Calculated properties

The point defect Ge_{Sb} in LiSbZn (space group Pmmn, no. 59) (25% Ge doping, +0.5% biaxial strain in the (100) plane) was studied in optB88-vdW, where its density of electronic states g(E) within roughly 0.4 eV on either side of the Fermi level equals 0.215 states/eV per atom.
Within LDA+SOC, the point defect Si_{Ge}× (next to 4 Si) in Ge3Si2Sn (space group P3m1, no. 156) (24-atom host supercell) is found to have a density of electronic states g(E) within roughly 0.4 eV on either side of the Fermi level of 0.105 states/eV per atom.
Cl substituting for C in TiMoC2 (space group R-3m) (1 in 14) was studied in r²SCAN, where its density of electronic states g(E) within roughly 0.4 eV on either side of the Fermi level equals 0.387 states/eV per atom.
Within r²SCAN, Fe substituting for Ni in Ru3Ni (space group P-6m2) (under +1% of biaxial strain in the (0001) plane, 1 in 9) is found to have a density of electronic states g(E) within roughly 0.4 eV on either side of the Fermi level of 0.969 states/eV per atom, a spin polarisation of the electronic states near the Fermi level of -11.56 %, a total spin magnetic moment of the cell of 5.758 μ_B and a largest single-site spin moment (m_max) of 3.140 μ_B.
Within revTPSS, HfZrSe3Te (space group P3m1) is found to have a density of electronic states g(E) within roughly 0.4 eV on either side of the Fermi level of 0.186 states/eV per atom.
The point defect O_{i}× in Al4CuIr (space group I422, no. 97) (24-atom host supercell) was studied in GGA-PBEsol, where its density of electronic states g(E) within roughly 0.4 eV on either side of the Fermi level equals 0.357 states/eV per atom.
Within r²SCAN, AsGa4NP2 (space group Pm, no. 6) is found to have a density of electronic states g(E) within roughly 0.4 eV on either side of the Fermi level of 0.017 states/eV per atom.
Within DFT-LDA, NbS4W (space group P-6m2, no. 187) is found to have a density of electronic states g(E) within roughly 0.4 eV on either side of the Fermi level of 0.364 states/eV per atom.